| formula | case | theory | remark | result |
|---|---|---|---|---|
| gaseous SiI(OMe)3⁺ | doublet, cation of: iodotrimethoxysilane | ωB97X-D3(BJ) | - | Hirshfeld partial charge on silicon 0.58 e; Hirshfeld partial charge on iodine 0.45 e; lowest Hirshfeld group charge among the methoxy ligands -0.01 e; maximum Hirshfeld group charge q(OMe) of an individual methoxo ligand 0.00 e; Hirshfeld spin density on Si 0.01; Hirshfeld spin density on I 0.92 |
| amorphous fluorinated silicon oxide (SiOF) with 7 at.% fluorine (simulation cell Si$_{36}$F$_8$O$_{68}$) | reaction Si-F + HF → Si-F + HF of one molecule with one Si-F bond, at one 1.59 Å bond picked for a low product, with the attacked Si bonded to 1 F and 3 O, and the leaving F to 1 Si | transition-state theory on r2SCAN+rVV10 | not checked against measurements; the glass is a bond-switching model; no tunnelling or back reaction | lg A at 25 °C (prefactor A in s⁻¹, incl. ZPVE contribution) 13.2; common logarithm of the rate constant in s⁻¹ at T = 400 °C, given a molecule neighboring the bond 0.4; log10 of the reaction rate per bond in s⁻¹ at 400 °C, in equilibrium with the gas at 1 bar -3.0; lg A at 400 °C (prefactor A in s⁻¹, incl. ZPVE contribution) 12.5; common logarithm of the rate constant in s⁻¹ at T = 900 °C, given a molecule neighboring the bond 5.3; log10 of the reaction rate per bond in s⁻¹ at 900 °C, in equilibrium with the gas at 1 bar 0.7 |